First-principles data

rhombohedral GaF3, F vacancy (V_F) by r2SCAN with HSE06 band edges => (−/+) level relative to the valence band maximum 6.05 eV, (−/+) level's depth below the conduction band minimum 1.70 eV
La2ScAlO6 in P21/c, Zr substitutional on La (Zr_La) by r2SCAN with HSE06 band edges => (3−/2−) level relative to the valence band maximum 5.79 eV, (3−/2−) level's depth below the conduction band minimum 0.12 eV
4H-SiC, B–vacancy complex (B_Si–V_Si) by r2SCAN meta-GGA (remark: B_Si–v_Si(0) can rearrange into a lower defect; B_Si–v_Si can rearrange into a lower defect) => (−/0) level relative to the valence band maximum 0.64 eV
β-LiAsSe2, As-on-Li antisite (As_Li) by HSE06 hybrid DFT (remark: further charges may be stable) => (+/2+) level relative to the valence band maximum 1.20 eV, (+/2+) level's depth below the conduction band minimum 0.09 eV, (0/+) level relative to the valence band maximum 1.26 eV, (0/+) level's depth below the conduction band minimum 0.02 eV